Formula	Space group	Method	Result
BaSrPd3P3	Immm	r²SCAN	real part of the relative permittivity at 633 nm 1.9; imaginary relative permittivity (2nk) at 633 nm 9.0
NaLiCu2F8	I422	r²SCAN	Bader partial charge averaged over Na sites 0.91 e; Bader partial charge averaged over Li sites 0.94 e; Bader partial charge averaged over Cu sites 1.60 e; Bader partial charge averaged over F sites -0.63 e
Ti₂TaIr₃	Pmma	r²SCAN	DOS at EF 0.84 per eV per atom
SrFeNb₂N₄	Cmcm	r²SCAN	magnetic moment per atom 0.0 μ_B/atom
MgAu₄Al	C2/m	r²SCAN	Bader partial charge averaged over Mg sites 1.65 e; Bader partial charge averaged over Au sites -0.91 e; Bader partial charge averaged over Al sites 1.99 e
Ba2Zr6BBr17	I4/m	r2SCAN+rVV10 shifted to the HSE06 gap	refractive index perpendicular to the c axis at 589 nm 2.57; index of refraction for c-polarized light (589 nm) 2.66
Li5UO5	C2/m	HSE	theoretical band-gap energy 3.9 eV
Ba₆Au₂TlI₃	C2/m	r2SCAN+rVV10	enthalpy of formation -1.1 eV atom⁻¹
vanadium(III) oxyfluoride	Pmn2₁	r2SCAN+U	electron m* (∥ b) 3.2 m_e; electron effective mass along c 3.8 m_e; effective mass of electrons along the crystallographic a axis 8.1 m_e
Ti₂VMo₅	I4/mmm	r²SCAN	unscreened free-carrier plasma energy ħω_p 7.46 eV; minimum Drude plasma frequency over polarization directions 7.40 eV; ħω of the lowest plasmon 11.16 eV; plasmonic quality factor −ε1/ε2 at 633 nm 0.12; solar absorptivity of the opaque material 32 %; VLT (10 nm film) 15 %
Fe₃NiAs₈	P2/m	r²SCAN	worst-axis ρ0λ 160 ×10⁻¹⁶ Ω m²; transport spin polarization Pt 25 %
PdAuGa	P6̄2m	r²SCAN	K0 148 GPa